[transition-state theory with Eckart tunneling on PBE0-D3(BJ)//ωB97X-D3(BJ)] the gas-phase oxidative addition CuCp + CH3CH2I → Cu(C2H5)CpI (remark: the same calculation in ωB97M-V missed its lab check on rates; overstated, as the saddle lies below the reactants; may be far slower at low pressure; backside and radical paths weren't searched): log10 of the rate constant in cm³ molecule⁻¹ s⁻¹ (100 °C, high-pressure limit) = -9.6, log10 of the rate constant in cm³ molecule⁻¹ s⁻¹ (200 °C, high-pressure limit) = -9.6, log10 of the rate constant in cm³ molecule⁻¹ s⁻¹ (300 °C, high-pressure limit) = -9.9, log10 of the rate constant in cm³ molecule⁻¹ s⁻¹ (400 °C, high-pressure limit) = -10.4